Calculated properties

1. Zr2Cu2GeSiAs2 [P-4m2], neutral Zr vacancy, 32-atom cell: r2SCAN density of states within about 0.4 eV of the Fermi level 0.276 states/eV per atom
2. Al8CuNi4Rh [Cmmm]: PET-OMat-S (machine-learned potential) shear modulus (Hill average) 28.86 GPa, Young's modulus (Hill average) 79.46 GPa, highest zone-centre vibration of the computed cell 351.3 cm⁻¹, energy of mixing from Ni2CuAl4 and Ni2RhAl4 in the I4/mmm structure 9.762 meV/atom, Poisson's ratio (Hill average) 0.377, longitudinal speed of sound in a polycrystal 5.259 km/s
3. SrHfO3 [R-3c], Nb substituting for Hf, 1 in 6: MS-PBEl net spin moment of the cell 1 μB, largest spin moment on one atom 0.676 μB
4. scandium tantalate [P2/m], neutral tantalum-site vacancy, 24-atom supercell, referenced to the pure elements: PET-OMat-S+D3(BJ) (machine-learned potential) (remark: doubtful: the cell, or its vacuum, may be too small for this result) formation energy 13.39 eV